DFT (r2SCAN) gives CeZnCd (P6̄2m) (remark: doubtful) a magnetic moment per atom of 0.36 μB/atom.
DFT (r2SCAN) predicts that Co3AuSn2 (P-3m1) (spins ferromagnetic) has a magnetic moment per atom of 0.49 μB/atom.
OFR2 predicts that U3O8 (Cmmm) (started as Cmmm) has a magnetic moment per atom of 0.18 μB/atom.
DFT (PBEsol) predicts that Hf2Ir2CoNiAl2 (P-4m2) (+2% uniaxial strain along [100]) has a magnetic moment per atom of 0.13 μB/atom.
WC predicts that Ba2RuPbS6 (P4/mmm) has a magnetic moment per atom of 0.31 μB/atom.
DFT (LDA) predicts that MoReS₄ (P6̄m2) has a magnetic moment per atom of 0.00 μB/atom.
MS1 predicts that RbFeF₆ (R3̄) has a magnetic moment per atom of 0.38 μB/atom.
DFT (r2SCAN) predicts that TaMoCo₄ (P3̄m1) (remark: doubtful: two programs disagree under PBEsol) has a magnetic moment per atom of 1.19 μB/atom.